{"formula": "the gas-phase dissociative ionization e⁻ + Ta(GeH3)Cl4 → TaCl4 + GeH3⁺ + 2 e⁻", "xc": "B2GP-PLYP-D3(BJ)//ωB97X-D3(BJ)", "remark": "not checked against measurements", "thermodynamic threshold energy at 0 K [eV]": 9.93}
{"formula": "gas-phase dissociative ionization e⁻ + Mo(CO)(CNMe) → Mo(CO)⁺ + CNMe + 2 e⁻", "case": "CNMe: methyl isocyanide", "xc": "CCSD(T)//ωB97X-D3(BJ)", "remark": "not checked against measurements; some of this molecule's thresholds have a large triples correction; a ground state's spin is unsure", "thermodynamic threshold energy at 0 K [eV]": 8.08}
{"formula": "the gas-phase dissociative ionization e⁻ + MnBr(CO)2 → Mn(CO)2 + Br⁺ + 2 e⁻", "xc": "B2GP-PLYP-D3(BJ)//ωB97X-D3(BJ)", "remark": "not checked against measurements; spin-contaminated", "thermodynamic threshold energy at 0 K [eV]": 15.00}
{"formula": "the gas-phase dissociative ionization e⁻ + GaH(OtBu) → GaH⁺ + OtBu + 2 e⁻", "xc": "B2GP-PLYP-D3(BJ)//ωB97X-D3(BJ)", "remark": "not checked against measurements", "thermodynamic threshold energy at 0 K [eV]": 10.91}
{"formula": "dissociative electron capture by gaseous MoSCl2 to give MoCl2⁻ and atomic sulfur", "xc": "B2GP-PLYP-D3(BJ)//ωB97X-D3(BJ)", "remark": "not checked against measurements; spin-contaminated", "thermodynamic threshold energy at 0 K [eV]": 2.40}
{"formula": "the gas-phase ion-pair formation e⁻ + IrS → Ir⁺ + S⁻ + e⁻", "xc": "PBE0-D3(BJ)//ωB97X-D3(BJ)", "remark": "not checked against measurements; includes a large, rough spin-orbit shift; a ground state's spin is unsure", "thermodynamic threshold energy at 0 K [eV]": 11.00}
{"formula": "gas-phase ion-pair dissociation e⁻ + YCl2 → YCl⁺ + Cl⁻ + e⁻", "xc": "r²SCAN-D4//ωB97X-D3(BJ)", "remark": "not checked against measurements", "thermodynamic threshold energy at 0 K [eV]": 8.00}
{"formula": "gas-phase ion-pair formation e⁻ + BH(OiPr) → B(OiPr)⁺ + H⁻ + e⁻", "xc": "B2GP-PLYP-D3(BJ)//ωB97X-D3(BJ)", "remark": "not checked against measurements", "thermodynamic threshold energy at 0 K [eV]": 10.28}
{"formula": "gas-phase dissociative ionization e⁻ + BMe2(OMe) → BMe(OMe) + CH3⁺ + 2 e⁻", "xc": "PBE0-D3(BJ)//ωB97X-D3(BJ)", "remark": "not checked against measurements", "thermodynamic threshold energy at 0 K [eV]": 14.23}
{"formula": "gas-phase dissociative ionization e⁻ + CHF2CHF → CHF=CHF + F⁺ + 2 e⁻", "case": "parent molecule: 1,2,2-trifluoroethyl radical", "xc": "PBE0-D3(BJ)//ωB97X-D3(BJ)", "remark": "not checked against measurements", "thermodynamic threshold energy at 0 K [eV]": 19.93}
{"formula": "gas-phase dissociative ionization e⁻ + Si(OMe)3(O2CH) → Si(OMe)3 + O2CH⁺ (rearranged) + 2 e⁻", "xc": "r²SCAN-D4//ωB97X-D3(BJ)", "remark": "not checked against measurements", "thermodynamic threshold energy at 0 K [eV]": 12.84}
{"formula": "ionizing collision of an electron with a free SiF2BrI molecule producing SiF2I + Br⁺ + 2e", "xc": "PBE0-D3(BJ)//ωB97X-D3(BJ)", "remark": "not checked against measurements", "thermodynamic threshold energy at 0 K [eV]": 15.68}
{"formula": "gas-phase electron–AuF2 collision process yielding the AuF⁺ fragment ion, a neutral F atom and 2 free electrons", "xc": "CCSD(T)//ωB97X-D3(BJ)", "remark": "not checked against measurements", "thermodynamic threshold energy at 0 K [eV]": 13.84}
{"formula": "gas-phase dissociative electron attachment e⁻ + V(O)Me3 → VMe3⁻ + O", "xc": "B2GP-PLYP-D3(BJ)//ωB97X-D3(BJ)", "remark": "not checked against measurements", "thermodynamic threshold energy at 0 K [eV]": 6.29}
{"formula": "gas-phase dissociative electron attachment e⁻ + SiMe2(OH) → SiMe(OH)⁻ + CH3", "xc": "B2GP-PLYP-D3(BJ)//ωB97X-D3(BJ)", "remark": "not checked against measurements", "thermodynamic threshold energy at 0 K [eV]": 2.22}
{"formula": "gas-phase dissociative electron attachment e⁻ + HfF4(NCMe) → HfF3(NCMe)⁻ + F", "case": "NCMe: acetonitrile", "xc": "r²SCAN-D4//ωB97X-D3(BJ)", "remark": "not checked against measurements", "thermodynamic threshold energy at 0 K [eV]": 5.29}